DFT results

DFT-PBEsol run on diffusion of the pair of substitutional Mo and a vacancy on Al sites along the Σ3 (111)[1-10] symmetric tilt grain boundary in CsCl-type IrAl (remark: not checked against measurements; not relaxed in its magnetic state) finished: segregation energy from the same defect in bulk IrAl (negative if bound) = -0.83 eV